Simulation summary

Within HSE06-D3(BJ)//r²SCAN+rVV10, the etch step (*O)3Ti(OH) + HCl(g) → (*O)3TiCl + H2O(g) (HCl replacing OH; Ti in place of the reacting Si atom) on α-cristobalite SiO2(101) surface with 4.9 single silanols/nm² (cell area 1.63 nm²) is found to have a calculated thin-slab bandgap (before the etch step, surface states included) of 6.40 eV, an energy of the highest occupied state of the initial slab, referenced to vacuum of -9.17 eV, a lowest unoccupied level of the slab relative to the vacuum level before reaction of -2.77 eV, a calculated HOMO–LUMO gap of the thin slab after the step (including surface states, any gaseous product removed) of 5.95 eV, a highest occupied eigenvalue of the reacted slab, referenced to the vacuum level, with no gas-phase products present of -9.14 eV and a vacuum-aligned lowest unoccupied level of the product slab, free of gaseous products of -3.20 eV.